HSE06 + spin-orbit coupling gives FeSe₂ (Pa-3) a thermopower of the undoped material at 900 K assuming DOS-proportional scattering of -839 μV K⁻¹. HSE06 + spin-orbit coupling gives holes in RbCu2Br3 (Cmcm) (remark: The holes are so heavy that they may hop rather than move in bands, which the calculation assumes) a S at carrier concentration 1e+18 cm⁻³ and T = 300 K of 712 μV K⁻¹, a S at carrier concentration 1e+19 cm⁻³ and T = 300 K of 514 μV K⁻¹, a S at carrier concentration 1e+20 cm⁻³ and T = 300 K of 323 μV K⁻¹ and a S at carrier concentration 1e+21 cm⁻³ and T = 300 K of 164 μV K⁻¹. r2SCAN meta-GGA gives gold-197 Mössbauer spectra of AuY₃Ge₃ (C2/m) an Au quadrupole splitting of 1.39 mm/s, an electric field gradient (EFG) V_zz at gold nuclei of 13.1 ×10²¹ V/m² and an EFG asymmetry parameter η at the Au site of 0.11. HSE06 hybrid DFT gives Cd₂CuRb₃Cl₉ (P-3m1) a calculated band gap of 1.46 eV. r²SCAN with HSE06 band edges predicts that Sn replacing Bi in YBiP₂O₈ (I-4m2) (growth conditions giving the lowest defect formation energy) (remark: further charges may be stable) has a formation energy with the Fermi level at midgap of 0.88 eV. r²SCAN + spin-orbit coupling predicts that positive charge carriers (holes) in CdO (P3m1) (remark: The undoped crystal's own electrons and holes change the coefficient by 10 μV/K or more up to 10¹⁹ per cm³ at 300 K, up to 10²⁰ at 600 K and up to 10²⁰ at 900 K, and the second set's often at heavier doping and lower temperature too. Those values, of which some even have their sign reversed, hang on the gap, and on giving electrons and holes the same relaxation time. r2SCAN usually makes a gap too narrow. HSE06 gives these bands a gap of 1.04 eV) has a largest ratio of power factor to scattering time at room temperature with a thermopower of at least 100 μV/K in magnitude of 9.1 ×10¹⁰ W/(m K² s). HSE06 + spin-orbit coupling gives positive charge carriers (holes) in LaTeCl (P4/nmm) a peak relaxation-time-normalized power factor at room temperature of 6.5 ×10¹⁰ W/(m K² s), a peak relaxation-time-normalized power factor at 600 K of 17 ×10¹⁰ W/(m K² s) and a peak relaxation-time-normalized power factor at 900 K of 26 ×10¹⁰ W/(m K² s). r²SCAN + spin-orbit coupling gives Al₃Ru₄Cr (P4/mmm) a magnetocrystalline anisotropy energy per unit volume of 1.36 MJ/m³ and a magnetic anisotropy ΔE of 0.90 meV per magnetic atom. r²SCAN with HSE06 band edges predicts that Zr replacing La in monoclinic Ti₂La₂O₇ (2a site, fractional coordinates 0.28, 0.1, 0.61, growth limit where the defect forms most readily) has a formation energy E_f of the defect with charge +1 for a Fermi level at the top of the valence band of -2.99 eV. r²SCAN+rVV10 gives Cs3Er2NpS6 (C2/m) a magnitude of the Np spin magnetic moment with spin-orbit coupling, excluding 4f moments of 3.49 Bohr magnetons. r2SCAN meta-GGA predicts that gold-197 Mössbauer spectra of ZnAuTi₂ (P4/mmm) has an Au quadrupole splitting of -2.64 mm/s, an electric field gradient (EFG) V_zz at gold nuclei of -24.9 ×10²¹ V/m² and an EFG asymmetry parameter η at the Au site of 0.00. r2SCAN meta-GGA predicts that CuIrB (Fdd2) has an electric field gradient (EFG) V_zz at iridium nuclei of 18.0 ×10²¹ V/m², an EFG asymmetry parameter η at the Ir site of 0.95, an Ir NQCC (absolute value) of 356 MHz and a highest nuclear quadrupole resonance frequency of iridium of 203 MHz. r²SCAN + spin-orbit coupling gives Pt₅WV₄ (P4/mmm) a magnetocrystalline anisotropy energy per unit volume of -1.78 MJ/m³ and a magnetic anisotropy ΔE of -0.40 meV per magnetic atom. r2SCAN meta-GGA gives IrZrHf₂N (Cmcm) an electric field gradient (EFG) V_zz at hafnium nuclei of 12.0 ×10²¹ V/m², an EFG asymmetry parameter η at the Hf site of 0.60, a Hf NQCC (absolute value) of 975 MHz and a highest nuclear quadrupole resonance frequency of hafnium of 201 MHz. HSE06 + spin-orbit coupling predicts that In₂Bi₂Se₅ (P-3m1) has a Seebeck coefficient S_c of the undoped material at room temperature of 1 μV K⁻¹. r2SCAN meta-GGA gives In₂Sr₅As (I4/mcm) a ΔE_hull of 98 meV atom⁻¹. r²SCAN+rVV10 predicts that Hg₂LiKCl₆ (R-3) has an electric field gradient (EFG) V_zz at mercury nuclei of 4.76 ×10²¹ V/m², an EFG asymmetry parameter η at the Hg site of 0.00, a Hg NQCC (absolute value) of 44.5 MHz and a highest nuclear quadrupole resonance frequency of mercury of 22.3 MHz. r²SCAN+U predicts that CrHgKF₆ (P-31c) has an electric field gradient (EFG) V_zz at mercury nuclei of 15.8 ×10²¹ V/m² and an EFG asymmetry parameter η at the Hg site of 0.00. r2SCAN meta-GGA predicts that the 193Ir Mössbauer spectrum of Hf3IrAl3Ge2 (P-62m) has an Ir quadrupole splitting of -0.53 mm/s, an electric field gradient (EFG) V_zz at iridium nuclei of -3.44 ×10²¹ V/m² and an EFG asymmetry parameter η at the Ir site of 0.00. r2SCAN meta-GGA predicts that Cd₄HgLi₅ (P4/mmm) has an electric field gradient (EFG) V_zz at mercury nuclei of -5.68 ×10²¹ V/m², an EFG asymmetry parameter η at the Hg site of 0.00, a Hg NQCC (absolute value) of 53.1 MHz and a highest nuclear quadrupole resonance frequency of mercury of 26.6 MHz. r²SCAN + spin-orbit coupling gives positive charge carriers (holes) in Cu₄BaAs₂ (R-3m) (remark: The undoped crystal's own electrons and holes change the coefficient by 10 μV/K or more up to 10²¹ per cm³ at 300 K, up to 10²¹ at 600 K and up to 10²¹ at 900 K, and the second set's often at heavier doping and lower temperature too. Those values, of which some even have their sign reversed, hang on the overlap, and on giving electrons and holes the same relaxation time. r2SCAN can close a real gap) a peak relaxation-time-normalized power factor at room temperature of 0.26 ×10¹⁰ W/(m K² s), a peak relaxation-time-normalized power factor at 600 K of 0.35 ×10¹⁰ W/(m K² s) and a peak relaxation-time-normalized power factor at 900 K of 0.50 ×10¹⁰ W/(m K² s). r²SCAN + spin-orbit coupling predicts that RhFrF₆ (R-3) has an orbital moment of Rh for c-axis magnetisation of -0.007 Bohr magnetons and a m_L(F) with spins along the a direction of 0.014 Bohr magnetons. r²SCAN + spin-orbit coupling predicts that CrAg8 (I4/mmm) has a magnetocrystalline anisotropy energy per unit volume of -0.0005 MJ/m³ and a magnetic anisotropy ΔE of -0.0005 meV per magnetic atom. HSE06 hybrid DFT gives an interstitial Ag atom in a-La–Si–O (18.2 at.% La, 18.2 at.% Si and 63.6 at.% O) (remark: this method missed its lab check; a learned potential made the glass; often inside a band) a standard deviation over sites of the vertical charge transition level above the VBM, charge +1 to +2 of 0.12 eV.